Computed values

formula; symmetry; case; method; remark; result; expt.
bcc Cr; -; -; DFT-PBE; doubtful; "lattice constant a 2.848 Å; density 7.471 g/cm³; mean distance to the nearest neighbour 2.467 Å; mean distance from Cr to its 8 nearest neighbours 2.467 Å"; a = 2.884 Å (293 K), density = 7.2 g/cm³ (bcc, 293 K)
L10 CoNi; No. 123; (110) surface plane, 10.3 Å thick; DFT-PBEsol; -; work function 4.91 eV; -